Compound, System, Theory, Si–Cl separation at the saddle point for the bond that forms [Å], B–H separation at the saddle point for the bond that forms [Å], d_TS(Si–H) of the bond cleaved in the reaction [Å], d_TS(B–Cl) of the bond cleaved in the reaction [Å], Lower bound on the magnitude of the imaginary vibrational frequency at the transition state [cm^-1], ZPE correction to E_TS (reference: separated reactants) [eV]
H-passivated Si(110) with a single H bonded to every outermost Si atom, "reaction Si-H* + BCl3 → Si-Cl* + BHCl2, surface cell area 1.25 nm²", r²SCAN+rVV10, 2.57, 1.27, 1.98, 1.92, 187, 0.03